Simulation summary

Within TASK, rhombohedral LaHBr2 [R3m] is found to have a calculated band gap Eg of 4.9 eV.
cubic Ti2CrFe [Fm-3m] was studied in v2-sregTM, where its calculated band gap Eg equals 0.0 eV.
Within DD-RSH-CAM, Ba2Sr2Ti2Se5S3 [P1] is found to have a calculated band gap Eg of 3.6 eV.
Within WC, zinc-blende GaN [F-43m] is found to have a calculated band gap Eg of 1.7 eV. Experimentally, it has a band gap of 3.3 eV (zincblende, 0 K, direct).
Within DD-RSH-CAM, hexagonal CaCdOSe [P63mc] is found to have a calculated band gap Eg of 2.8 eV.
Within M06-SX, Ag2CdGeSe2Te2 [C2] (+1% uniaxial strain along [010]) is found to have a calculated band gap Eg of 0.8 eV.
tetragonal CsNaCdSe2 [I-4m2] was studied in HSE06 hybrid DFT, where its calculated band gap Eg equals 2.2 eV.
Within TPSS, L12 HfIr3 ([001]–[110] shear strain: +2.25%) is found to have a calculated band gap Eg of 0.0 eV.
Within revM11, Tl2TeS4 [I4/m] is found to have a calculated band gap Eg of 6.3 eV.
Within HSE12, tetragonal MoCo3Al2 [P4/mmm] is found to have a calculated band gap Eg of 0.0 eV.
Within B3LYP, monoclinic Cs2Al2As2S [C2/m] is found to have a calculated band gap Eg of 2.6 eV.
Within M05-2X, monoclinic Cu2In2S3Te [C2] ([100]–[010] shear strain: +2.4%) is found to have a calculated band gap Eg of 3.6 eV.
Within HSE12+SOC, VIr3 [Pm-3m] (at 9 GPa) is found to have a calculated band gap Eg of 0.0 eV.
Within DD-RSH-CAM, cinnabar-type CdTe [P3121] (+0.5% uniaxial strain along [1-100]) is found to have a calculated band gap Eg of 1.0 eV. As measured, unstrained CdTe (zincblende, F-43m) has a band gap of 1.49 eV (298 K, direct).
tetragonal CoAl3 [P4/mmm] was studied in HISS, where its calculated band gap Eg equals 0.0 eV.
Within HSE06 hybrid DFT, rock-salt InN [Fm-3m] (uniaxial ε_[111] = +1%, ε⊥ = 0) is found to have a calculated band gap Eg of 0.9 eV. Experimentally, unstrained InN (phase not stated) has a band gap of 0.7 eV (typical value).